a-InGaZnO (In:Ga:Zn = 1:3:6), Zn atom (bonded to 4 O; 3.96 Å from the defect) at an O vacancy holding two H (charge 0; as two H on metals; the missing O was bonded to 2 Ga and 1 Zn; nearest metals Ga at 1.8 Å, Ga at 1.9 Å, Zn at 2.5 Å, Ga at 2.6 Å and Zn at 3.2 Å)
functional: DFT-r2SCAN
remark: such values missed their lab check; a learned potential made the glass
⁶⁷Zn quadrupole coupling constant (C_Q): -35.4 MHz
EFG tensor asymmetry: 0.59

In-Zn-O in the amorphous phase (In:Zn at. ratio 1:2), Zn atom (bonded to 4 O; 2.30 Å from the defect) at an O vacancy holding two H (charge +2; as one H on metal and a hydroxyl; the missing O was bonded to 2 In and 2 Zn; nearest metals In at 2.1 Å, Zn at 2.1 Å, Zn at 2.4 Å, In at 2.8 Å and Zn at 3.0 Å)
functional: LAK on r2SCAN geometries
remark: such values missed their lab check; a learned potential made the glass
⁶⁷Zn quadrupole coupling constant (C_Q): -26.7 MHz

a-InGaZnO (In:Ga:Zn = 3:2:1), Zn atom (bonded to 4 O at 1.92 to 2.14 Å), defect-free, quenched sample 3
functional: HSE06 on r2SCAN geometries
remark: such values missed their lab check; a learned potential made the glass
⁶⁷Zn quadrupole coupling constant (C_Q): 25.1 MHz

In-Zn-O in the amorphous phase (In:Zn at. ratio 1:5), Zn atom (bonded to 4 O; 3.06 Å from the defect) at an O vacancy (charge +2; the missing O was bonded to 1 In and 3 Zn; nearest metals Zn at 2.4 Å, Zn at 2.5 Å, Zn at 2.7 Å, Zn at 3.1 Å and In at 3.1 Å)
functional: DFT-r2SCAN
remark: such values missed their lab check; a learned potential made the glass; includes a lasting rearrangement of the glass
⁶⁷Zn quadrupole coupling constant (C_Q): 25.7 MHz
EFG tensor asymmetry: 0.41

Ga-Zn-O in the amorphous phase (Ga:Zn at. ratio 2:1), Zn atom (bonded to 4 O; 3.47 Å from the defect) at an O vacancy holding one H (charge -1; as H on metal; the missing O was bonded to 3 Ga; nearest metals Ga at 1.2 Å, Ga at 1.8 Å, Ga at 2.8 Å, Ga at 2.9 Å and Zn at 3.5 Å)
functional: LAK on r2SCAN geometries
remark: such values missed their lab check; a learned potential made the glass; metals trap two of the electrons
⁶⁷Zn quadrupole coupling constant (C_Q): 25.3 MHz

a-InGaZnO (In:Ga:Zn = 5:1:3), Zn atom (bonded to 4 O; 3.76 Å from the defect) at an O vacancy holding one H (charge +1; as H on metal; the missing O was bonded to 4 In; nearest metals In at 2.0 Å, In at 2.0 Å, In at 2.3 Å, In at 3.6 Å and In at 3.6 Å)
functional: HSE06 on r2SCAN geometries
remark: such values missed their lab check; a learned potential made the glass; the sign means little, as η is near 1
⁶⁷Zn quadrupole coupling constant (C_Q): 19.4 MHz

a-InGaZnO (In:Ga:Zn = 4:2:3), Zn atom (bonded to 4 O; to 5 O without the defect; 2.27 Å from the defect) at an O vacancy holding one H (charge -1; as H on metal; the missing O was bonded to 2 In and 2 Zn; nearest metals In at 1.7 Å, In at 2.1 Å, Zn at 2.3 Å, Zn at 2.3 Å and In at 3.2 Å)
functional: DFT-r2SCAN
remark: such values missed their lab check; a learned potential made the glass; metals trap two of the electrons, and in HSE06 such forms are almost never as stable as charge +1
⁶⁷Zn quadrupole coupling constant (C_Q): 18.6 MHz
EFG tensor asymmetry: 0.38

In-Zn-O in the amorphous phase (In:Zn at. ratio 1:3), Zn atom (bonded to 4 O at 1.89 to 2.05 Å), defect-free, quenched sample 7
functional: DFT-r2SCAN
remark: such values missed their lab check; a learned potential made the glass
⁶⁷Zn quadrupole coupling constant (C_Q): -22.9 MHz
EFG tensor asymmetry: 0.65

Ga-Zn-O in the amorphous phase (Ga:Zn at. ratio 1:1), Zn atom (bonded to 6 O; 3.81 Å from the defect) at an O vacancy (charge 0; the missing O was bonded to 2 Ga and 2 Zn; nearest metals Ga at 1.2 Å, Ga at 1.6 Å, Zn at 2.4 Å, Zn at 2.4 Å and Zn at 3.4 Å)
functional: HSE06 on r2SCAN geometries
remark: such values missed their lab check; a learned potential made the glass
⁶⁷Zn quadrupole coupling constant (C_Q): 15.5 MHz

a-InGaZnO (In:Ga:Zn = 5:1:6), Zn atom (bonded to 4 O at 1.91 to 1.98 Å), defect-free, quenched sample 6
functional: HSE06 on r2SCAN geometries
remark: such values missed their lab check; a learned potential made the glass
⁶⁷Zn quadrupole coupling constant (C_Q): -8.3 MHz

Ga-Zn-O in the amorphous phase (Ga:Zn at. ratio 1:5), Zn atom (bonded to 4 O at 1.89 to 2.11 Å) (the highest in coupling of 3 such), defect-free, quenched sample 3
functional: HSE06 on r2SCAN geometries
remark: such values missed their lab check; a learned potential made the glass
⁶⁷Zn quadrupole coupling constant (C_Q): 26.0 MHz

amorphous In-Ga-Zn oxide (In:Ga:Zn = 2:1:2), Zn atom (bonded to 4 O; 3.57 Å from the defect) at an O vacancy (charge 0; the missing O was bonded to 1 Ga and 3 Zn; nearest metals Zn at 1.2 Å, Ga at 1.9 Å, Zn at 2.3 Å, Zn at 2.6 Å and Zn at 3.6 Å)
functional: HSE06 on r2SCAN geometries
remark: such values missed their lab check; a learned potential made the glass; the sign means little, as η is near 1
⁶⁷Zn quadrupole coupling constant (C_Q): -23.6 MHz

a-InGaZnO (In:Ga:Zn = 2:1:3), Zn atom (bonded to 4 O at 1.89 to 2.20 Å), defect-free, quenched sample 4
functional: DFT-r2SCAN
remark: such values missed their lab check; a learned potential made the glass
⁶⁷Zn quadrupole coupling constant (C_Q): 28.6 MHz
EFG tensor asymmetry: 0.89

Ga-Zn-O in the amorphous phase (Ga:Zn at. ratio 1:2), Zn atom (bonded to 4 O at 1.92 to 2.03 Å), defect-free, quenched sample 4
functional: HSE06 on r2SCAN geometries
remark: such values missed their lab check; a learned potential made the glass; the sign means little, as η is near 1
⁶⁷Zn quadrupole coupling constant (C_Q): 17.5 MHz

a-InGaZnO (In:Ga:Zn = 1:3:2), Zn atom (bonded to 4 O; 3.34 Å from the defect) at an O vacancy (charge 0; the missing O was bonded to 2 In and 1 Ga; nearest metals In at 1.3 Å, In at 1.8 Å, Ga at 2.9 Å, Zn at 3.3 Å and Zn at 3.5 Å)
functional: HSE06 on r2SCAN geometries
remark: such values missed their lab check; a learned potential made the glass
⁶⁷Zn quadrupole coupling constant (C_Q): 31.2 MHz

a-InGaZnO (In:Ga:Zn = 1:1:2), Zn atom (bonded to 4 O at 1.93 to 2.04 Å), defect-free, quenched sample 7
functional: DFT-r2SCAN
remark: such values missed their lab check; a learned potential made the glass
⁶⁷Zn quadrupole coupling constant (C_Q): -9.7 MHz
EFG tensor asymmetry: 0.86

amorphous InGaZnO4 (cooled at 3 K/ps), Zn atom (bonded to 4 O; 3.24 Å from the defect) at an O vacancy holding one H (charge -1; as H on metal; the missing O was bonded to 1 In, 1 Ga and 2 Zn; nearest metals Zn at 1.3 Å, Ga at 1.9 Å, Zn at 1.9 Å, In at 2.6 Å and Ga at 3.2 Å)
functional: LAK on r2SCAN geometries
remark: such values missed their lab check; a learned potential made the glass; it may ionize in a larger cell; metals trap two of the electrons, and in HSE06 such forms are almost never as stable as charge +1
⁶⁷Zn quadrupole coupling constant (C_Q): -26.9 MHz

a-InGaZnO (In:Ga:Zn = 2:3:1), Zn atom (bonded to 4 O; 3.24 Å from the defect) at an O vacancy (charge +2; the missing O was bonded to 2 Ga and 1 Zn; nearest metals Zn at 2.2 Å, In at 2.5 Å, Ga at 2.7 Å, Ga at 3.0 Å and Zn at 3.2 Å)
functional: DFT-r2SCAN
remark: such values missed their lab check; a learned potential made the glass
⁶⁷Zn quadrupole coupling constant (C_Q): -25.0 MHz
EFG tensor asymmetry: 0.83

a-InGaZnO (In:Ga:Zn = 1:4:1), Zn atom (bonded to 4 O at 1.90 to 2.05 Å), defect-free, quenched sample 4
functional: HSE06 on r2SCAN geometries
remark: such values missed their lab check; a learned potential made the glass
⁶⁷Zn quadrupole coupling constant (C_Q): 19.7 MHz